formula & system & theory & remark & charged-state formation energy (q = 0) [eV] & charged-state formation energy (q = -2) [eV] \\
\hline
O interstitial in amorphous In-Ga-Zn-O (In:Ga:Zn = 1:3:2) & at a site where it rests at charge 0 as a peroxide ion, with O bonded to Ga at 1.88 Å, Zn at 2.08 Å, and O bonded to Ga at 1.84 Å, Fermi level at the conduction band minimum, against ½O2 & HISS & a learned potential made the glass; not checked against measurements, and a related check on crystals missed; one site in one model & 1.31 & -2.15 \\